Calculated properties

## Si vacancy near the interface of nitrided SiO2 on Si0.75Ge0.25(110) strained to Si, z = 8.5 Å into Si0.75Ge0.25, with z = 0 at interface 1, site surrounded by 3 Ge and 1 Si nearest neighbours
DFT-HSE06 results
remark: one site in one model; shallow levels aren't counted
lowest-energy charge state with the Fermi level at the Si0.75Ge0.25 valence band edge: 0.00 e
most stable defect charge when the Fermi energy is at the bottom of the Si0.75Ge0.25 conduction band: -2 e